When ordered Hg0.5Cd0.5Se (P3m1) (strained +1.5% in shear between [1-100] and [0001]) is calculated with DFT-PBEsol, the frequency of the lowest Γ-point optical mode (negative values denote imaginary frequencies) is 24.32 cm⁻¹.
When ordered GaP0.75As0.25 (Cm) (under uniaxial strain of -1.5% in the [010] direction) is calculated with DFT-PBEsol (remark: doubtful), the conduction-band effective mass is 0.08 mₑ.
We ran PW91 on LiMgPt4 (P-6) (+1.2% biaxial strain in the (0001) plane) and found that its average DOS within approximately ±0.2 eV of the Fermi level is 0.515 states/eV per atom, its elastic strain energy is 4.192 meV/atom and its average in-plane stress (σxx + σyy)/2 (tensile > 0) is 3.602 GPa.
When NiPdSi (F-43m) is calculated with DFT-r2SCAN, the formation enthalpy is -0.1 eV/atom.
When Cs4F12PdPt (R-3m) is calculated with PET-MAD-S 1.6 (machine-learned potential), the B0 is 18 GPa.
When AlNPSb (P3m1) (cell parameters taken from GaAlNP) is calculated with DFT-PBEsol, the mean NN distance is 2.003 angstrom and the mean distance d_avg of the 4 nearest atoms from the Sb site is 2.199 angstrom.
We ran DFT-r2SCAN on Al6TaTi2 (C222) and found that its volume is 17 Å³/atom.
We ran r2SCAN+rVV10 on Al2As3Ga (P3m1) and found that its calculated smallest valence-to-conduction band gap at the same k-point is 1.613 eV.